{"formula": "SiH₃(NiPr₂) adsorbate on non-crystalline SiO₂ with an areal density of 4.1 OH groups per nm²", "case": "non-dissociative adsorption, θ = 0.69 nm⁻²", "xc": "r²SCAN+rVV10", "remark": "one small patch, and a learned potential made the glass; the surface is metastable, as it has a lower form; at best metastable, as a reacted form is lower in r2SCAN+rVV10", "length of the shortest O-H···N H-bond, measured from the surface H atom to the acceptor [Å]": 1.70, "largest change in Si–N bond distance upon adsorption [Å]": 0.047, "largest change in C–N bond distance upon adsorption [Å]": 0.029, "largest change in Si–H bond distance upon adsorption [Å]": -0.016}